Simulation summary

Calculations on Re grown pseudomorphically on W(100) (2 monolayers) with r2SCAN+rVV10 (remark: the slab's magnetism may be an artefact) yield a work function of 4.43 eV, a shortest distance from the first layer to substrate W of 2.78 Å, a Bader charge per atom of the first layer of -0.10 e, a magnitude of the top layer's Hirshfeld spin moment per atom of 0.00 μB and a top layer's d-band centre relative to the Fermi level of -0.98 eV.

Calculations on the reaction O-H* + Ru(PhEt)(Et-chd) → O-Ru(PhEt)(Et-chd·H)* (Ru(PhEt)(Et-chd) = (1-ethyl-1,4-cyclohexadiene)(ethylbenzene)ruthenium) at a full inhibitor layer of (dimethylamino)trimethylsilane (bound by SiMe3(NMe2) + H* → SiC3H9* + C2H7N; 2.8 per nm²) on amorphous SiO₂ with 4.1 OH/nm² (1.45 nm² cell) with r2SCAN+rVV10 (remark: a spectator ligand has slipped on or left its metal; an unconfirmed saddle; one patch of a glass that a learned potential made; the slab has a lower form) yield a Bader charge of the reacting O atom at the transition state of -1.50 e, a Bader charge of the reacting H atom at the transition state of 0.42 e, a Bader charge of the reacting Ru atom at the transition state of 0.80 e and a Bader charge of the reacting C atom at the transition state of -0.29 e.

With transition-state theory on r2SCAN+rVV10, we obtain for tetrakis(tert-butoxo)hafnium adsorbed on a full inhibitor layer of (dimethylamino)trimethylsilane (bound by SiMe3(NMe2) + H* → SiC3H9* + C2H7N; 2.5 per nm²) on amorphous HfO2 with 6.7 OH per nm² (1.19 nm² cell, gas at 10 Pa) (remark: not checked against measurements; crowded by its periodic images; one patch of a glass that a learned potential made; with estimated vibrations) a log10 of the equilibrium fractional coverage by the intact molecule, ignoring reactions (250 °C) of -8.5.

With r2SCAN meta-GGA, we obtain for gallium-doped germanium (Fd-3m) with a substitutional dopant concentration of 3.4×10²⁰ cm⁻³ (0.781 at.%) (periodic array of neutral dopants, at the undoped r2SCAN lattice, no spin-orbit coupling, conduction band edge taken at L) (remark: not checked against measurements) a band velocity relative to the undoped band's (corrected for the array's band folding, at the Fermi surface) of 0.99, a spectral weight kept by the unfolded band (at the Fermi surface) of 97 %, a share of the band on Ga (at the Fermi surface) of 1.6 % and a share of the band on the replaced atom before doping (at the Fermi surface) of 0.8 %.

With DD-PBE0 on HSE06 geometries, we obtain for interstitial Al in diamond cubic Si (Fd-3m) (charge +2, spin 1/2, about Td symmetry, nucleus: Si with 4 Si at 2.35 to 2.36 Å, 4.73 Å from the atom with the most spin, mean of 4 alike) a net spin on the atom (in its Voronoi cell) of 0.001 electrons.

With r2SCAN with semicore states, we obtain for an O atom (bonded to 2 In, 1 Ga and 1 Zn at 1.86 to 2.20 Å) in amorphous InGaZnO₄ (a-InGaZnO₄) (defect-free, quenched sample 7) (remark: such values missed their lab check; a learned potential made the glass) a quadrupole coupling C_Q of ¹⁷O of -2.95 MHz.

With r2SCAN+rVV10, we obtain for a (001)-stacked superlattice of perovskite-structured SrTiO₃ and BaTiO₃ (1 and 1 cation planes in turn, stress-free, space group Cm) (remark: not checked against measurements) a largest displacement of O from its ideal site of 0.07 Å.

With r2SCAN + T-matrix and Boltzmann transport, we obtain for Sr_In in cubic In₂O₃ (S6-symmetric In site, charge -1, no free-carrier scattering, 1e20 defects/cm³, 300 K, relaxation-time approximation) (remark: this method missed its lab check on dopants that give free carriers; the defect's scattering is probably a little low) a phonon frequency (below which 50% of the heat is carried) of 1.4 THz and a phonon mean free path (below which 50% of the heat is carried) of 130 nm.